Calculated properties

According to LAK on r²SCAN geometries, an O atom (bonded to 2 In and 2 Zn; 3.77 Å from the defect) at interstitial H (charge -1; as a hydroxyl; nearest metals Ga at 2.4 Å, Zn at 2.5 Å, Ga at 3.1 Å, Ga at 3.6 Å and Zn at 3.6 Å) in underdense amorphous InGaZnO4 of density 5.24 g/cm³ (remark: such values missed their lab check; a learned potential made the glass; it may ionize in a larger cell; metals trap two of the electrons, and in HSE06 such forms are almost never as stable as charge +1; includes a lasting rearrangement of the glass; the sign means little, as η is near 1) has a ¹⁷O quadrupolar coupling constant C_Q of 2.18 MHz.